trigonal Cs₃KMg₂I₈ [P-3m1]; r²SCAN+rVV10; electric field gradient (EFG) V_zz at potassium nuclei: -0.73 ×10²¹ V/m²; K quadrupolar asymmetry parameter η_Q: 0.00; K quadrupolar coupling magnitude: 1.06 MHz; highest pure quadrupole resonance frequency of potassium: 0.532 MHz; electric field gradient (EFG) V_zz at magnesium nuclei: -1.00 ×10²¹ V/m²; Mg quadrupolar asymmetry parameter η_Q: 0.00